Simulation summary

r2SCAN on r2SCAN+rVV10 geometries gives an O atom (in CHO2; bonded to C, and to La of the surface; accepting an H bond from O) of the adsorbed product of the step OH* + HCOOH → O2CH* + H2O on hydroxylated hexagonal La2O3(0001), with 10.0 OH per nm² (coverage 0.83 per nm²) (remark: one of several forms of this termination; the surface is metastable, as it has a lower form; the product may have lower forms; a little less sure, as it converged slowly) a Q_Bader of O (final state, incl. core-hole charge) of -0.71 e and an increase in the adsorbate's Bader electron population with the core hole (an overestimate of the charge transfer) of 0.17. RPBE predicts that iron diffusion in the Cu lattice (remark: the same calculation in r2SCAN missed its lab check) has an E_m of the Fe–vacancy complex on Cu sites of 0.77 eV. DD-RSH-CAM gives P on Zn's site in MgZnO2 (Pmc21) (an ordered alloy) (remark: this charge state isn't settled) a nearest-neighbor P-O distance (charge state +3) of 1.54 Å, a displacement of P from the lattice site in charge state +3 of 0.05 Å, a nearest-neighbor P-O distance (charge state +2) of 1.54 Å, a displacement of P from the lattice site in charge state +2 of 0.07 Å, a nearest-neighbor P-O distance (charge state +1) of 1.62 Å and a displacement of P from the lattice site in charge state +1 of 0.13 Å. HSE06 on r2SCAN geometries gives AlSb (F-43m) with Ge on 6.25% of the Sb sites (1.1×10²¹ cm⁻³) (periodic array of neutral dopants, at the undoped r2SCAN+rVV10 lattice, no spin-orbit coupling) (remark: not checked against measurements) a L-valley energy relative to the conduction band minimum in the undoped host of 0.191 eV, a doping-induced shift of the L valley relative to the conduction band edge of -0.013 eV, an energy of the Γ valley above the CBM (undoped) of 0.524 eV and a dopant-induced change in the offset of the zone-center conduction valley from the band edge of -0.045 eV. HISS gives the point defect Sb(Ga) in gallium phosphide (spin magnetic moments of 1 and 0 μB in charge states +1 and 0, respectively) (remark: this method missed its lab check) a (+/0) level relative to the valence band maximum of 1.68 eV and a (+/0) level's depth below the conduction band minimum of 0.86 eV. HSE06 gives a near-interface Si dangling bond (3 × N back bonds) with OH added, Si3N4 on polar Al0.25Ga0.75N faces (Si3N4/Al0.25Ga0.75N interface #2 (N-polar, (000-1)), 1.0 Å on the amorphous Si3N4 side) (remark: one site in one model; shallow levels aren't counted; a lower structure may be missing) a lowest-energy charge state over the entire Al0.25Ga0.75N bandgap of 0.00 e. r²SCAN predicts that an O atom (neighbours Ga at 1.91 Å (which has 3 O), Ga at 1.99 Å (5 O), Zn at 2.02 Å (4 O), In at 2.29 Å (5 O); 2.67 Å from the defect) at an O vacancy holding one H (charge -1; as H on metal; the missing O was bonded to 2 In, 1 Ga and 1 Zn; nearest metals In at 2.1 Å, Zn at 2.1 Å, Ga at 2.3 Å, In at 2.9 Å and Ga at 3.4 Å) in amorphous mixed oxide of indium, gallium and zinc in the atomic proportions 2:3:1 (remark: not checked against measurements; a learned potential made the glass; it may ionize in a larger cell; metals trap two of the electrons, and in HSE06 such forms are almost never as stable as charge +1; without the cell's charged background, about 0.2 eV higher per unit of positive charge; with the core hole its sign may differ) has an O 1s binding energy shift in the initial-state approximation, relative to the O mean in the pristine film of -0.13 eV and an initial-state ΔBE(O 1s) vs. the same atom without the defect of 0.49 eV. PBEsol predicts that the band of the symmetric Ru-C stretch of CH2 bonded to C and three Ru (mixed with the skeletal bend at Ru bonded to C and 9 Ru; one mode per cell) at the reacting site after the step ZnEt2 → ZnEt* + Et* on bare Ru(0001) (1.0 nm² cell) (remark: such values missed their lab check in r2SCAN+rVV10; the product may have lower forms) has a harmonic vibrational wavenumber ν̃ of 382 cm⁻¹. LDA predicts that polar orthorhombic (Pca21) HfO2 with Ba on 6.25% of the cation sites and Ta on 12.5% of the cation sites (stress-free, one quasi-random Hf26Ta4Ba2O64 cell, uniform polarization reversal with oxygen crossing the cation planes, through Pbcm) (remark: the same calculation in r2SCAN+rVV10 missed its lab check; real films switch at far lower fields) has a forward-switching intrinsic E_c, from the steepest gradient of the energy–polarization path of 16.1 MV/cm and an intrinsic coercive field from the maximum slope of the switching path, backward of 17.7 MV/cm. HSE06 on r2SCAN geometries predicts that an O atom (bonded to 2 Ga and 2 Zn; 3.02 Å from the defect) at an O vacancy (charge 0; the missing O was bonded to 3 Ga; nearest metals Ga at 1.5 Å, Ga at 1.8 Å, Ga at 2.4 Å, Zn at 3.2 Å and Ga at 3.5 Å) in amorphous ternary oxide containing gallium and zinc in a mole ratio of 5 to 1 (remark: such values missed their lab check; a learned potential made the glass) has a C_Q(¹⁷O) of -4.07 MHz. PW6B95-D3(BJ)//ωB97X-D3(BJ) gives the reactant complex of the gas-phase oxidative addition Cu(acac) + Si2H6 → Cu(SiH3)2(acac) (singlet; acac: acetylacetonate) (remark: not checked against measurements) a relative enthalpy at 298 K (vs. separated reactants) of -87.8 kJ/mol. r²SCAN predicts that lead segregated at the Mo(001)∥TiN(001) coincidence interface (site of lowest segregation energy, one solute atom per 0.79 nm², near-coincidence match of 8:9 surface cells, in-plane rotation 45°, misfit accommodated by straining TiN -0.7% and -0.7%) (remark: an idealized interface, with no sites tried inside the TiN) has a solute-to-nearest-Ti distance for the Pb solute of 2.77 Å, a solute-to-nearest-Mo distance for the Pb solute of 2.81 Å, a solute-to-nearest-N distance for the Pb solute of 3.31 Å, an atoms-in-molecules (AIM) charge of the Pb solute atom of -0.56 e and a V_Vor(Pb solute) of 18.1 Å3. HSE06 gives the Ga(Ge)–Ga(Ge) complex in rutile germanium dioxide (lowest-energy configuration for each charge state) (remark: not checked against measurements) a relaxation volume (charge state -1, electron reservoir at the VBM) of 6.7 Å3 and a relaxation volume ΔV_rel of the -1 charge state, Fermi energy at the conduction band edge of -1.7 Å3. TASK gives the C_Ga defect near the interface of Si3N4 with the polar faces of GaN (in the GaN, 0.5 Å away from interface 1 with Si3N4, gallium face (0001)) (remark: one site in one model; includes a wider rearrangement of the stack; the same calculation in HSE06 missed its lab check) an ε(+1/-1) − E_VBM, GaN of 2.34 eV. r²SCAN gives an ordered alloy with Te on 1 of 16 W sites in tungsten (Im-3m) (uncharged W15Te ordered cell, symmetry Pm-3m, pulled along [100] under uniaxial stress) a ΔV/V_0 at 1% tensile strain of 0.4 %, a ΔV/V_0 at 2.5% tensile strain of 0.9 %, a ΔV/V_0 at 5% tensile strain of 1.7 %, a ΔV/V_0 at 7.5% tensile strain of 2.5 %, a ΔV/V_0 at 10% tensile strain of 3.3 % and a ΔV/V_0 at 12.5% tensile strain of 3.9 %. B2GP-PLYP-D3(BJ)//ωB97X-D3(BJ) gives the gas-phase dissociative electron attachment e⁻ + W(CO)4(PMe3) → W(CO)4⁻ + PMe3 (remark: not checked against measurements) a thermochemical onset at 0 K of 0.47 eV. PBEsol gives a free-standing 1.34 nm diameter [0001] nanowire of hexagonal cobalt (P6_3/mmc) (54-atom repeat unit) a mean bond-length relaxation (d_relaxed − d_ideal)/d_ideal from the ideal cut of -0.9 % and a maximum wire width measured from nucleus to nucleus of 12.1 Å. PBEsol on HSE06 geometries predicts that the Ga(i)–N(O) complex in beta-gallium oxide (C2/m) (charge +1, spin 1/2, on the O site with 3 Ga at a mean 1.87 Å, about Cs symmetry, nucleus: Ga with 3 O at 1.85 to 1.95 Å, 1 N at 1.96 Å and 1 Ga at 2.52 Å, part of the defect and with the most spin) (remark: this charge is never the stable one) has a C_Q(⁶⁹Ga) of -22.3 MHz and a Voronoi spin population of the atom of 0.188 electrons. r2SCAN with HSE06 band edges predicts that the point defect Ag(i) in cubic boron arsenide (remark: a lower state may be missing) has a highest stable charge state of 1 e and a lowest charge state that is stable of 0.00 e. PBEsol predicts that interstitial C next to a vacancy of Li in Al3Li (Pm-3m) (remark: not checked against measurements; may not be converged with the cell's size; probably only metastable against splitting into two defects) has a formation energy above that of the most favorable C site, at the Al-rich extreme where the formation energy of a native defect falls to zero of 0.73 eV, a formation energy above that of the most favorable C site, at the Li-rich extreme where the formation energy of a native defect falls to zero of 1.07 eV and a defect formation energy relative to the lowest-energy C site, with chemical potentials halfway between their extremes of 0.90 eV. r2SCAN+rVV10 gives the reaction Si-O + CH3OH → Si-OCH3 + H-O of one molecule with one Si-O bond in borophosphosilicate glass with three B and two P to 14 Si (modelled as Si28B6P4O75) (lowest found in a search over such bonds) (remark: this method missed its lab check on reaction energies; the glass is a bond-switching model) a ΔE_rxn (vs. free molecule + empty glass, negative = favourable) of -0.74 eV. HSE06 on r2SCAN geometries gives Cl-doped MgZnO2 (Pmc2₁), 3.12% Cl_O, 1.3×10²¹ cm⁻³ (ordered alloy, periodic array of neutral dopants, site beside 2 Mg and 2 Zn, at the undoped r2SCAN lattice, site symmetry m, no spin-orbit coupling) (remark: not checked against measurements; another form is close in energy, and other methods may prefer it) a ΔE_V on doping (host-core aligned) of -0.057 eV, a Bloch spectral weight of the VB edge of 93 %, a Cl-projected weight of the valence-band edge of 0.5 %, a CBM energy of the doped crystal relative to the pristine CBM, after alignment at the host cores of -0.132 eV, a remaining spectral weight at the bottom of the conduction band of 98 % and a fraction of the conduction band edge state on chlorine of 1.6 %. rev-vdW-DF2 gives SiH2Cl adsorbed on Co/Si-terminated CoSi(100) precovered with 1.9 (EtCp) per nm² (surface cell area 1.56 nm²) (remark: this method missed its lab check on clean surfaces) an E_form (ref. SiH4(g), HCl(g), H2(g)) of -2.16 eV. r²SCAN predicts that an additional B atom in a-Ta2N (in one cell, at the most stable site, with nearby atoms Ta 2.30, Ta 2.33, Ta 2.40, Ta 2.42, Ta 2.43, Ta 2.44, Ta 2.56, Ta 2.62 Å away, without zero-point energy) (remark: not checked against measurements; a site's energy may be too low, if the glass itself settled; a most stable site has a host atom moved to another place, and a lower one may have been missed; a learned potential made the glass) has a lowest-energy-site solution energy per atom vs. α-rhombohedral B of -1.96 eV. PBEsol ΔSCF on r2SCAN+rVV10 geometries predicts that a C atom (bonded to 2 H and 2 C; one of 3 alike) of intact adsorbed Y(EtCp)3 on α-cristobalite SiO2(101) surface with 4.9 single silanol groups per nm² (surface coverage 0.61 nm⁻²) (remark: not checked against measurements) has a core-level C 1s binding-energy shift (relative to C bonded to 2 H and 2 C in gaseous Y(EtCp)3) of -0.48 eV. one-shot HSE06 on r2SCAN+rVV10 orbitals and geometries gives a substrate-free ZrO2 film 6 cation layers thick, cut parallel to the (101) plane of the tetragonal P42/nmc crystal (La substituting Zr (1) and F substituting O (1) per 45 Å² surface cell, in the second cation layer, bare, hkl referred to 3.6 × 3.6 × 5.2 Å) (remark: not checked against measurements; the k-mesh can miss a band edge) an ionization energy (IE) on the side nearer the dopant atoms of 7.56 eV, an ionization energy at the surface far from the dopants of 7.27 eV, an electron affinity of the surface near the dopants of 2.70 eV, an EA (far face) of 2.41 eV and a calculated electronic band gap (counting any surface states) of 4.86 eV. r2SCAN+rVV10 gives the reaction O-H* + Zr(NMe2)4 → O-Zr(NMe2)3* + HNMe2 (first ligand exchange) on hydroxylated monoclinic HfO2(-111) with 2.3 terminal OH, 2.3 bridging OH and 2.3 H2O per nm² (1.31 nm² surface cell) (remark: other bonds change too) a d(H–N) at the TS (bond formed) of 1.40 Å, a d(Zr–O) at the TS (bond formed) of 2.24 Å, a TS bond length of the O–H bond that is cleaved of 1.11 Å, a TS bond length of the Zr–N bond that is cleaved of 2.16 Å and a lower bound on ν_imag at the transition state of 83 cm⁻¹. transition-state theory with Eckart tunneling on PW6B95-D3(BJ)//ωB97X-D3(BJ) gives the gas-phase protolysis TiH(CH3)Cp2 + H2 → TiH2Cp2 + CH4 (remark: the same calculation in ωB97M-V missed its lab check on rates; part of the path wasn't followed, so the barrier may be higher) a log10 of the high-pressure-limit rate constant (cm³ molecule⁻¹ s⁻¹) at 100 °C of -18.6, a log10 of the high-pressure-limit rate constant (cm³ molecule⁻¹ s⁻¹) at 200 °C of -17.6, a log10 of the high-pressure-limit rate constant (cm³ molecule⁻¹ s⁻¹) at 300 °C of -16.9 and a log10 of the high-pressure-limit rate constant (cm³ molecule⁻¹ s⁻¹) at 400 °C of -16.4. r²SCAN gives an O vacancy near the interface of Al2O3 on In-terminated InP(001) (5.8 Å into the amorphous Al2O3 from interface 2, the lower cation-terminated (001) face of InP against Al2O3, at a site bonded to 3 Al, Fermi level at the VBM of InP, against O2 molecules) (remark: one site in one model; not checked against measurements) a formation energy of the +1 charge state of 5.64 eV and a formation energy of the 0 charge state of 6.58 eV. rev-vdW-DF2 gives the reaction Rh(EtCp)(cod)* → Rh(cod)* + (EtCp)* on Rh(211) precovered with 1.1 (EtCp) per nm² (1.78 nm² cell, cod: 1,5-cyclooctadiene) a rhodium-carbon distance in the activated complex (bond being broken) of 2.27 Å, a rigid-slab imaginary frequency at the first-order saddle point, given as a positive number of 130 cm⁻¹, a net adsorbate charge at the transition state from Bader analysis of -0.35 e and a zero-point vibrational energy correction to the forward reaction barrier of -0.13 eV. r2SCAN on r2SCAN+rVV10 geometries predicts that a surface Si atom (bonded to N and 2 Si, and to C of the adsorbate; 1.5 Å below the adsorbate-free surface's top heavy atom) beside reacted C2H4 (inserted into a surface Si-Si bond) on Si(100)-(2×1) with one NH2 and one H coadsorbed on each dimer in a non-alternating arrangement along the row (surface coverage 0.85 nm⁻²) (remark: other products may be lower) has a ground-state QTAIM charge of Si of 1.55 e and a Q_Bader of Si (final state, incl. core-hole charge) of 0.39 e. HSE06 + transition-state theory with r2SCAN prefactors predicts that interstitial O in amorphous In-Ga-Zn-O with an In:Ga:Zn atomic ratio of 1:1:2 (mean value over the sites) (remark: a learned potential made the glass; not checked against measurements; it may sooner change its charge at some sites; a lower hop is often missed) has a log10 of the excess O²⁻ hopping rate in s⁻¹ over the lowest barrier, charge state -2, at 100 °C of 1.3, a log10 of the excess O²⁻ hopping rate in s⁻¹ over the lowest barrier, charge state -2, at 250 °C of 4.7 and a log10 of the excess O²⁻ hopping rate in s⁻¹ over the lowest barrier, charge state -2, at 400 °C of 6.6.